{"formula": "MnFe5", "sg": "Cm", "xc": "r2SCAN", "crystallographic density D_x [g/cc]": 7.35}
{"formula": "Ag6Al", "sg": "C2/m", "xc": "r2SCAN", "number of 4d electrons per silver atom in filled states": 9.8, "occupied Ag 4d band center relative to the Fermi level [eV]": -5.01, "number of 3p electrons per aluminum atom in filled states": 2.7, "occupied Al 3p band center relative to the Fermi level [eV]": -3.44}